Computed values

With HSE, we obtain for 4H-Ge(0001) (H-terminated 19.7 Å slab) a calculated band gap of 0.8 eV.